- NiPtHf2Ge2 (P-4m2), Cu substitutional on Ni, 1 out of 4: DFT (PBE) substitution energy 1.42 eV
- Ti3HfO8 (C222), Cl substitutional on O (site 2 of 3), 1 out of 24: DFT (PBEsol) substitution energy 3.10 eV
- SnMg2Se3 (Immm), Ga substitutional on Sn, 1 out of 5: SCAN (remark: doubtful: it includes the strain energy of another functional's geometry) substitution energy 0.02 eV
- tetragonal tungsten disilicide (I4/mmm), As substitutional on Si, 1 out of 18: DFT (PBEsol) (remark: doubtful: it includes the strain energy of another functional's geometry) substitution energy 1.32 eV
- CaSb2 (P21/m), Ge substituting for Sb (6-fold site), 1 in 16: PET-OMat-S (machine-learned potential) substitution energy 0.26 eV
- InTiZrN (P-6m2), Pb substitutional on In (next to 6 In and 6 Ti), 1 out of 8: PET-OMAD-S (machine-learned potential) substitution energy 0.38 eV
- Ge3Si3N8 (C2), B substituting for Si (site 2 of 2), 1 in 6: PET-OMat-S (machine-learned potential) substitution energy 2.50 eV
- MoTaSSe3 (P3m1), N substitutional on S, 1 out of 4: rev-vdW-DF2 substitution energy 1.95 eV
- InAlPAs (Pm), Sn substituting for As (site 2 of 3), 1 in 6: PET-OMat-S (machine-learned potential) substitution energy 1.79 eV
- In4Ga3AlN8 (P3m1), Zn substituting for In (site 2 of 4), 1 in 12: DFT (LDA) (remark: doubtful: it includes the strain energy of another functional's geometry) substitution energy 0.71 eV
- ditungsten boride (I4/mcm), Ta substitutional on W, 1 out of 16: DFT (r2SCAN) substitution energy -0.61 eV
- SnAl2Zn3O8 (Cm), Ga substitutional on Al (site 2 of 2), 1 out of 4: DFT (r2SCAN) substitution energy 2.94 eV